Computed values

Q: What does LDA give for the Pt-Ag-In compound Pt3AgIn2 in P4/mmm, #123?
A: The atomic volume is 16.5 Å³/atom.

Q: What does GGA-PBEsol give for Ni5GaP in P4/mmm (-1.6% biaxial strain in the (100) plane)?
A: The electronic DOS in a window of about ±0.2 eV centered on the Fermi energy is 0.180 states/eV per atom, the strain-induced change in total energy is 6.077 meV atom⁻¹ and the half-trace of the in-plane stress tensor (compression negative) is -5.627 GPa.

Task: estimate the LDA result for LaH2I in R-3m, #166.
Answer: hole effective mass m_h* harmonically averaged over directions 1.054 m_e

Q: What does SCAN+rVV10 give for ZnCu2GeTe4 in Aem2, #39 (remark: doubtful: it includes the strain energy of another functional's geometry)?
A: The E − E(I-4 ordering) is 47.10 meV atom⁻¹.

Q: What does PET-OMat-S (machine-learned potential) give for the Mg-Hf-Ni compound MgHf2Ni9 in P4/mmm, #123?
A: The lowest q = 0 optical phonon frequency ν_opt (minus sign if imaginary) is 83.04 1/cm.

Q: What does SevenNet-l3i5 (machine-learned potential) give for Rh2Cu7 in P-31m?
A: The lowest q = 0 optical phonon frequency ν_opt (minus sign if imaginary) is 70.68 1/cm.

Task: estimate the PET-OMat-S (machine-learned potential) result for dysprosium iron boride (DyFe3B2) in P6/mmm, #191.
Answer: ΔH_f -0.36 eV/atom

Task: estimate the r²SCAN result for the Ta-Cu compound TaCu3 in P-6m2, #187.
Answer: elastic Debye temperature θ_D 256.9 K